{"compound": "Ba4CaO5", "space_group": "R-3m", "method": "r2SCAN+rVV10", "E_compound − E_competing phases [meV per atom]": 46}
{"compound": "Rb2BaSiO4", "space_group": "P213", "method": "r²SCAN", "E_compound − E_competing phases [meV per atom]": -7}